Simulation summary

formula, case, theory, r(Mg-H) (center to ligand) [angstrom], interatomic distance d(Mg-N) [angstrom], bond angle ∠(H–Mg–N) [deg]
gaseous MgH(NEt2), name: (diethylamido)hydridomagnesium, ωB97X-D3(BJ), 1.700, 1.906, 180